First-principles data

a-In-Ga-O (cation ratio In:Ga = 1:5), hydroxyl's O at interstitial H (charge +1) by r2SCAN with a full core hole (remark: such values missed their lab check; a learned potential made the glass; some sites include a lasting rearrangement of the glass) => onset of the O K-edge absorption (where the cross-section reaches 0.25 Mb, with 1 eV broadening, calibrated to ZnO's measured peak, mean over 32 sites) 533.89 eV, onset of the O K-edge absorption (where the cross-section reaches 0.25 Mb, with 1 eV broadening, calibrated to ZnO's measured peak, lowest of 32 sites) 533.21 eV, onset of the O K-edge absorption (where the cross-section reaches 0.25 Mb, with 1 eV broadening, calibrated to ZnO's measured peak, highest of 32 sites) 534.88 eV, scatter (1σ) of the onset of the O K-edge absorption (over 32 sites) 0.36 eV, onset of the O K-edge absorption (where the cross-section reaches 0.25 Mb, with 1 eV broadening, calibrated to ZnO's measured peak, mean over the 14 sites where it's bonded to 2 Ga) 534.10 eV, onset of the O K-edge absorption (where the cross-section reaches 0.25 Mb, with 1 eV broadening, calibrated to ZnO's measured peak, mean over the 5 sites where it's bonded to 2 In and 1 Ga) 533.70 eV
a-Ga-Zn-O (cation ratio Ga:Zn = 2:1), O atom (neighbours Ga at 1.85 Å (which has 4 O), Ga at 1.87 Å (3 O), Zn at 2.17 Å (6 O); 2.92 Å from the defect) at an O vacancy (charge 0; the missing O was bonded to 2 Ga and 1 Zn; nearest metals Ga at 1.5 Å, Ga at 1.7 Å, Zn at 2.2 Å, Ga at 3.2 Å and Ga at 3.3 Å), convolved with a 1 eV broadening function, energies calibrated on the observed peak of ZnO by LAK with a full core hole on r2SCAN geometries (remark: such values missed their lab check; a learned potential made the glass) => onset of the O K-edge absorption (where the cross-section reaches 0.25 Mb) 531.53 eV, centroid of the O K-edge absorption (over 528 to 548 eV) 538.80 eV, peak energy of the O K-edge absorption (1st of 2 peaks) 536.1 eV, peak energy of the O K-edge absorption (2nd of 2 peaks) 542.0 eV
amorphous In-Ga-Zn oxide (In:Ga:Zn = 3:1:1), O atom (neighbours Ga at 1.82 Å (which has 4 O), In at 2.11 Å (6 O), In at 2.19 Å (5 O)), defect-free, quenched sample 7, 1 eV broadening, energy scale calibrated to ZnO's measured peak by r2SCAN with a full core hole (remark: such values missed their lab check; a learned potential made the glass) => onset of the O K-edge absorption (where the cross-section reaches 0.25 Mb) 532.25 eV, centroid of the O K-edge absorption (over 528 to 548 eV) 538.38 eV, peak energy of the O K-edge absorption (1st of 2 peaks) 534.1 eV, peak energy of the O K-edge absorption (2nd of 2 peaks) 544.8 eV
amorphous phase of In-Ga-Zn-O with 1:3:6 cation stoichiometry, O atom (neighbours Zn at 1.94 Å (which has 3 O), Ga at 1.94 Å (4 O), Ga at 1.97 Å (4 O), Zn at 2.37 Å (4 O); 2.0 Å from the defect) at an O vacancy (charge +2; the missing O was bonded to 2 Ga and 1 Zn; nearest metals Ga at 1.6 Å, Ga at 2.0 Å, Zn at 2.4 Å, Ga at 3.3 Å and Zn at 3.3 Å), convolved with a 1 eV broadening function, energies calibrated on the observed peak of ZnO by LAK with a full core hole on r2SCAN geometries (remark: such values missed their lab check; a learned potential made the glass; includes a lasting rearrangement of the glass) => onset of the O K-edge absorption (where the cross-section reaches 0.25 Mb) 532.36 eV, centroid of the O K-edge absorption (over 528 to 548 eV) 538.09 eV, peak energy of the O K-edge absorption (1st of 3 peaks) 533.9 eV, peak energy of the O K-edge absorption (2nd of 3 peaks) 537.4 eV, peak energy of the O K-edge absorption (3rd of 3 peaks) 545.1 eV
amorphous phase of In-Ga-Zn-O with 2:3:1 cation stoichiometry, O atom (neighbours Ga at 1.85 Å (which has 4 O), Zn at 2.04 Å (5 O), In at 2.10 Å (5 O)), defect-free, quenched sample 2, rearranged to a lower-energy structure, broadened by 1 eV, energy axis aligned to the experimental ZnO peak by LAK with a full core hole on r2SCAN geometries (remark: such values missed their lab check; a learned potential made the glass) => onset of the O K-edge absorption (where the cross-section reaches 0.25 Mb) 531.35 eV, centroid of the O K-edge absorption (over 528 to 548 eV) 538.33 eV, peak energy of the O K-edge absorption (1st of 3 peaks) 534.0 eV, peak energy of the O K-edge absorption (2nd of 3 peaks) 537.2 eV, peak energy of the O K-edge absorption (3rd of 3 peaks) 544.7 eV
a-In-Ga-O (cation ratio In:Ga = 2:1), O atom (of a hydroxyl; neighbours In at 2.19 Å (which has 6 O), In at 2.23 Å (6 O), In at 2.40 Å (5 O); H at 0.980 Å; 0.98 Å from the defect) at interstitial H (charge +1; as a hydroxyl; nearest metals In at 2.6 Å, In at 2.6 Å, In at 2.9 Å, In at 3.2 Å and Ga at 3.4 Å), convolved with a 1 eV broadening function, energies calibrated on the observed peak of ZnO by r2SCAN with half a core hole (remark: such values missed their lab check; a learned potential made the glass) => onset of the O K-edge absorption (where the cross-section reaches 0.25 Mb) 533.64 eV, centroid of the O K-edge absorption (over 528 to 548 eV) 539.65 eV, peak energy of the O K-edge absorption (1st of 3 peaks) 534.9 eV, peak energy of the O K-edge absorption (2nd of 3 peaks) 538.5 eV, peak energy of the O K-edge absorption (3rd of 3 peaks) 547.0 eV
amorphous In-Zn oxide (In:Zn = 5:1), O atom (neighbours Zn at 1.95 Å (which has 5 O), Zn at 2.04 Å (5 O), In at 2.18 Å (5 O), In at 2.24 Å (6 O)), defect-free, quenched sample 5, rearranged to a lower form, 1 eV broadening, energy scale calibrated to ZnO's measured peak by LAK with a full core hole on r2SCAN geometries (remark: such values missed their lab check; a learned potential made the glass) => onset of the O K-edge absorption (where the cross-section reaches 0.25 Mb) 532.06 eV, centroid of the O K-edge absorption (over 528 to 548 eV) 538.19 eV, peak energy of the O K-edge absorption (1st of 3 peaks) 534.7 eV, peak energy of the O K-edge absorption (2nd of 3 peaks) 537.3 eV, peak energy of the O K-edge absorption (3rd of 3 peaks) 546.3 eV
amorphous phase of In-Ga-Zn-O with 2:1:3 cation stoichiometry, O atom (of a hydroxyl; neighbours In at 2.16 Å (which has 6 O), In at 2.20 Å (6 O), In at 2.36 Å (6 O); H at 0.975 Å; 0.98 Å from the defect) at interstitial H (charge +1; as a hydroxyl; nearest metals In at 2.5 Å, Zn at 2.6 Å, In at 2.6 Å, Zn at 2.7 Å and Zn at 2.8 Å), convolved with a 1 eV broadening function, energies calibrated on the observed peak of ZnO by r2SCAN with a full core hole (remark: such values missed their lab check; a learned potential made the glass) => onset of the O K-edge absorption (where the cross-section reaches 0.25 Mb) 533.50 eV, centroid of the O K-edge absorption (over 528 to 548 eV) 539.24 eV, peak energy of the O K-edge absorption (1st of 3 peaks) 535.6 eV, peak energy of the O K-edge absorption (2nd of 3 peaks) 537.6 eV, peak energy of the O K-edge absorption (3rd of 3 peaks) 540.3 eV
a-In-Ga-O (cation ratio In:Ga = 3:1), O atom (neighbours In at 2.02 Å (which has 4 O), In at 2.10 Å (5 O), In at 2.12 Å (6 O); 3.16 Å from the defect) at an O vacancy (charge +2; the missing O was bonded to 2 In and 1 Ga; nearest metals Ga at 2.1 Å, In at 2.5 Å, In at 2.7 Å, In at 3.1 Å and In at 3.2 Å), convolved with a 1 eV broadening function, energies calibrated on the observed peak of ZnO by LAK with a full core hole on r2SCAN geometries (remark: such values missed their lab check; a learned potential made the glass) => onset of the O K-edge absorption (where the cross-section reaches 0.25 Mb) 531.08 eV, centroid of the O K-edge absorption (over 528 to 548 eV) 538.42 eV, peak energy of the O K-edge absorption (1st of 4 peaks) 533.0 eV, peak energy of the O K-edge absorption (2nd of 4 peaks) 536.2 eV, peak energy of the O K-edge absorption (3rd of 4 peaks) 538.3 eV, peak energy of the O K-edge absorption (4th of 4 peaks) 544.1 eV
amorphous phase of In-Ga-Zn-O with 1:4:1 cation stoichiometry, O atom (of a hydroxyl; neighbours Ga at 1.91 Å (which has 4 O), Zn at 2.19 Å (4 O), In at 2.37 Å (6 O); H at 0.989 Å; 0.99 Å from the defect) at interstitial H (charge +1; as a hydroxyl; nearest metals Ga at 2.3 Å, Zn at 2.3 Å, Ga at 2.4 Å, Ga at 2.5 Å and In at 2.8 Å), convolved with a 1 eV broadening function, energies calibrated on the observed peak of ZnO by LAK with a full core hole on r2SCAN geometries (remark: such values missed their lab check; a learned potential made the glass) => onset of the O K-edge absorption (where the cross-section reaches 0.25 Mb) 534.07 eV, centroid of the O K-edge absorption (over 528 to 548 eV) 539.56 eV, peak energy of the O K-edge absorption (1st of 3 peaks) 537.7 eV, peak energy of the O K-edge absorption (2nd of 3 peaks) 539.3 eV, peak energy of the O K-edge absorption (3rd of 3 peaks) 544.6 eV
amorphous phase of In-Ga-Zn-O with 3:2:1 cation stoichiometry, O atom (neighbours Ga at 1.82 Å (which has 4 O), Zn at 1.97 Å (4 O), In at 2.07 Å (5 O)), undefected host, quenched structure no. 2, broadening width 1 eV, energies corrected to reproduce the experimental peak in ZnO by r2SCAN with a full core hole (remark: such values missed their lab check; a learned potential made the glass) => onset of the O K-edge absorption (where the cross-section reaches 0.25 Mb) 532.50 eV, centroid of the O K-edge absorption (over 528 to 548 eV) 538.37 eV, peak energy of the O K-edge absorption (1st of 2 peaks) 535.2 eV, peak energy of the O K-edge absorption (2nd of 2 peaks) 543.1 eV
amorphous phase of In-Ga-Zn-O with 1:1:2 cation stoichiometry, O atom (neighbours Ga at 1.87 Å (which has 4 O), Zn at 2.06 Å (5 O), In at 2.08 Å (5 O), Zn at 2.31 Å (5 O)), undefected host, quenched structure no. 8, broadening width 1 eV, energies corrected to reproduce the experimental peak in ZnO by r2SCAN with a full core hole (remark: such values missed their lab check; a learned potential made the glass) => onset of the O K-edge absorption (where the cross-section reaches 0.25 Mb) 531.72 eV, centroid of the O K-edge absorption (over 528 to 548 eV) 538.42 eV, peak energy of the O K-edge absorption (1st of 4 peaks) 533.1 eV, peak energy of the O K-edge absorption (2nd of 4 peaks) 537.1 eV, peak energy of the O K-edge absorption (3rd of 4 peaks) 541.5 eV, peak energy of the O K-edge absorption (4th of 4 peaks) 545.9 eV